First-principles data

formula & case & functional & remark & log10 of an upper bound on the rate constant in s⁻¹ (300 °C, in 100 Pa of N2) \\
\hline
gas-phase reaction Al(CH3)Br2 → Al(CH3)Br + Br & - & a collision-limit estimate on ωB97M(2)//PBE0-D3(BJ) with Lindemann falloff & not checked against measurements & -22.2 \\
the gas-phase reaction Al(N(CH3)2)2(Me-amd) → Al(N(CH3)2)2 + Me-amd & Me-amd: N,N'-dimethylacetamidinate & a collision-limit estimate on CCSD(T)//PBE0-D3(BJ) with Lindemann falloff & not checked against measurements; the program warned about an electronic state & -24.0 \\
gas-phase reaction MoCp(CO)2(NO) → Mo(CO)2(NO) + Cp & - & a collision-limit estimate on CCSD(T)//PBE0-D3(BJ) with Lindemann falloff & not checked against measurements; a large T1 diagnostic; the program warned about an electronic state & -26.2 \\